DFT results

With HSE12s, we obtain for CrAlCl₆ (chromium aluminum chloride) (R3̄) a second-order elastic constant C33 of 106.3 GPa, a second-order elastic constant C44 of 44.34 GPa, a maximum atom-resolved spin moment of 2.919 Bohr magnetons, a Voigt-Reuss-Hill Poisson ratio ν_VRH of 0.170, an aggregate compressional wave velocity VP of 5.473 km/s and a transverse wave speed cT in a polycrystalline solid of 3.452 km/s. With GFN1-xTB (tight binding), we obtain for AgCu2Br4 (I-4) a second-order elastic constant C33 of 18.33 GPa, a second-order elastic constant C44 of 7.53 GPa, a Voigt-Reuss-Hill Poisson ratio ν_VRH of 0.320, an aggregate compressional wave velocity VP of 2.132 km/s, a transverse wave speed cT in a polycrystalline solid of 1.097 km/s and a θD^el of 118.7 K. Calculations on Ru8Ga (I4/mmm) with DFT (PBEsol) yield a second-order elastic constant C33 of 482.8 GPa, a second-order elastic constant C44 of 194.5 GPa, a Voigt-Reuss-Hill Poisson ratio ν_VRH of 0.273, an aggregate compressional wave velocity VP of 6.506 km/s, a transverse wave speed cT in a polycrystalline solid of 3.636 km/s and a θD^el of 506.1 K. With HSE12s, we obtain for Ga3AlAsSb3 (P3m1) a second-order elastic constant C33 of 132.2 GPa, a second-order elastic constant C44 of 30.17 GPa, a Voigt-Reuss-Hill Poisson ratio ν_VRH of 0.241, an estimated Vickers hardness (empirical correlation) of 5.510 GPa, an aggregate compressional wave velocity VP of 4.576 km/s and a transverse wave speed cT in a polycrystalline solid of 2.673 km/s. With DFT (PBEsol), we obtain for intermetallic MgTi₂Pt₃ (P4/mmm) a second-order elastic constant C33 of 265.4 GPa, a second-order elastic constant C44 of 104.9 GPa, a Voigt-Reuss-Hill Poisson ratio ν_VRH of 0.300, an aggregate compressional wave velocity VP of 4.729 km/s, a transverse wave speed cT in a polycrystalline solid of 2.528 km/s and a θD^el of 339.9 K. Calculations on ZnVGe (zinc vanadium germanide) (P4/nmm) with DFT (PBEsol) yield a second-order elastic constant C33 of 298.6 GPa, a second-order elastic constant C44 of 43.39 GPa, a Drude ħω_p (rms average over x, y and z) of 3.820 eV, an ωp (basal plane) of 4.343 eV, a c-axis unscreened plasma energy of 2.461 eV and a directionally averaged resistivity–mean free path product of 14.41 10⁻¹⁶ Ω m². With DFT (PBEsol), we obtain for ordered PbSi₀.₂₅Ge₀.₇₅ (P3m1) a second-order elastic constant C33 of 80.42 GPa, a second-order elastic constant C44 of 15.53 GPa, a Voigt-Reuss-Hill Poisson ratio ν_VRH of 0.306, an aggregate compressional wave velocity VP of 3.082 km/s, a transverse wave speed cT in a polycrystalline solid of 1.628 km/s and a θD^el of 172.5 K. With DFT (PBEsol), we obtain for Ag₂GaTlO₄ (silver gallium thallium oxide) (P3̄m1) a second-order elastic constant C33 of 356.5 GPa, a second-order elastic constant C44 of 7.93 GPa and a Voigt-Reuss-Hill Poisson ratio ν_VRH of 0.402. Calculations on MgRh3In2 (P-3m1) with DFT (PBEsol) yield a second-order elastic constant C33 of 298.7 GPa, a second-order elastic constant C44 of 69.71 GPa, a Drude ħω_p (rms average over x, y and z) of 4.189 eV, an ωp (basal plane) of 4.613 eV, a c-axis unscreened plasma energy of 3.175 eV and a directionally averaged resistivity–mean free path product of 21.95 10⁻¹⁶ Ω m². Calculations on CaCu2Ga3 (P6/mmm) with DFT (PBEsol) yield a second-order elastic constant C33 of 202.8 GPa, a second-order elastic constant C44 of 58.44 GPa, a Voigt-Reuss-Hill Poisson ratio ν_VRH of 0.235, an aggregate compressional wave velocity VP of 5.005 km/s, a transverse wave speed cT in a polycrystalline solid of 2.945 km/s and a θD^el of 382.7 K. With DFT (PBEsol), we obtain for intermetallic Sc₂Ir₃Zn (P3̄m1) a second-order elastic constant C33 of 324.8 GPa, a second-order elastic constant C44 of 68.10 GPa, a Drude ħω_p (rms average over x, y and z) of 5.798 eV, an ωp (basal plane) of 5.759 eV, a c-axis unscreened plasma energy of 5.875 eV and a directionally averaged resistivity–mean free path product of 12.11 10⁻¹⁶ Ω m². Calculations on BaRuCuGe₂ (barium ruthenium copper germanide) (I4̄m2) with DFT (PBEsol) yield a second-order elastic constant C33 of 68.02 GPa, a second-order elastic constant C44 of 46.29 GPa, a Drude ħω_p (rms average over x, y and z) of 3.370 eV, an ωp (basal plane) of 3.856 eV, a c-axis unscreened plasma energy of 2.081 eV and a directionally averaged resistivity–mean free path product of 17.98 10⁻¹⁶ Ω m². With DFT (PBEsol), we obtain for RbCuSe (P63/mmc) a second-order elastic constant C33 of 53.79 GPa, a second-order elastic constant C44 of 17.19 GPa, a Voigt-Reuss-Hill Poisson ratio ν_VRH of 0.249, an aggregate compressional wave velocity VP of 3.801 km/s, a transverse wave speed cT in a polycrystalline solid of 2.197 km/s and a θD^el of 247.1 K. Calculations on intermetallic ScTiNbAu (P4mm) with DFT (PBEsol) yield a second-order elastic constant C33 of 177.0 GPa, a second-order elastic constant C44 of 57.66 GPa, a Voigt-Reuss-Hill Poisson ratio ν_VRH of 0.348, an aggregate compressional wave velocity VP of 4.482 km/s, a transverse wave speed cT in a polycrystalline solid of 2.162 km/s and a θD^el of 277.3 K. With HSE06 hybrid DFT, we obtain for Ca3Ag (P-6m2) a second-order elastic constant C33 of 43.11 GPa, a second-order elastic constant C44 of 9.52 GPa, a Voigt-Reuss-Hill Poisson ratio ν_VRH of 0.345, an aggregate compressional wave velocity VP of 3.377 km/s, a transverse wave speed cT in a polycrystalline solid of 1.642 km/s and a θD^el of 164.6 K. With DFT (PBEsol), we obtain for InScO₃ (indium scandium oxide) (R3c) a second-order elastic constant C33 of 230.0 GPa, a second-order elastic constant C44 of 71.23 GPa, a Voigt-Reuss-Hill Poisson ratio ν_VRH of 0.322, an aggregate compressional wave velocity VP of 6.889 km/s, a transverse wave speed cT in a polycrystalline solid of 3.527 km/s and a θD^el of 511.8 K. Calculations on HfSeH₂ (R3m) with vdW-DF-cx yield a second-order elastic constant C33 of 255.4 GPa, a second-order elastic constant C44 of 57.94 GPa, a Voigt-Reuss-Hill Poisson ratio ν_VRH of 0.230, an aggregate compressional wave velocity VP of 4.934 km/s, a transverse wave speed cT in a polycrystalline solid of 2.921 km/s and a θD^el of 423.0 K. With DFT (PBEsol), we obtain for Ni5GeSn (P4/mmm) a second-order elastic constant C33 of 237.9 GPa, a second-order elastic constant C44 of 95.85 GPa, a Voigt-Reuss-Hill Poisson ratio ν_VRH of 0.331, an aggregate compressional wave velocity VP of 5.367 km/s, a transverse wave speed cT in a polycrystalline solid of 2.700 km/s and a θD^el of 385.0 K. With rVV10, we obtain for Hf₂ZrS₃Se₃ (P3m1) a second-order elastic constant C33 of 42.92 GPa, a second-order elastic constant C44 of 10.29 GPa and a Voigt-Reuss-Hill Poisson ratio ν_VRH of 0.238. With HSE06 hybrid DFT, we obtain for IrNiSi₄ (iridium nickel silicide) (R3̄m) a second-order elastic constant C33 of 296.3 GPa, a second-order elastic constant C44 of 47.03 GPa, a Voigt-Reuss-Hill Poisson ratio ν_VRH of 0.379, an aggregate compressional wave velocity VP of 5.878 km/s, a transverse wave speed cT in a polycrystalline solid of 2.593 km/s and a θD^el of 360.8 K. With DFT-LDA, we obtain for AgCuCl₆ (silver copper chloride) (R3̄) a second-order elastic constant C33 of 64.18 GPa, a second-order elastic constant C44 of 9.27 GPa, a Voigt-Reuss-Hill Poisson ratio ν_VRH of 0.403, an aggregate compressional wave velocity VP of 3.355 km/s, a transverse wave speed cT in a polycrystalline solid of 1.351 km/s and a θD^el of 167.5 K. Calculations on SrIr₂As₂ (strontium iridium arsenide) (I4/mmm) with rev-vdW-DF2 yield a second-order elastic constant C33 of 107.2 GPa, a second-order elastic constant C44 of 0.84 GPa and a Voigt-Reuss-Hill Poisson ratio ν_VRH of 0.409. With DFT (PBEsol), we obtain for La₂NiZnC (lanthanum nickel zinc carbide) (P4/mmm) a second-order elastic constant C33 of 234.4 GPa, a second-order elastic constant C44 of 33.03 GPa, a Drude ħω_p (rms average over x, y and z) of 4.235 eV, an ωp (basal plane) of 3.654 eV, a c-axis unscreened plasma energy of 5.205 eV and a directionally averaged resistivity–mean free path product of 12.77 10⁻¹⁶ Ω m². With DFT (PBEsol), we obtain for ordered MgSn₀.₅Ge₀.₅As₂ (I4̄) a second-order elastic constant C33 of 67.99 GPa, a second-order elastic constant C44 of 32.89 GPa, a frequency of the highest optical mode at Γ in the computed cell of 291.4 cm^-1, a Voigt-Reuss-Hill Poisson ratio ν_VRH of 0.312, an aggregate compressional wave velocity VP of 4.432 km/s and a transverse wave speed cT in a polycrystalline solid of 2.315 km/s.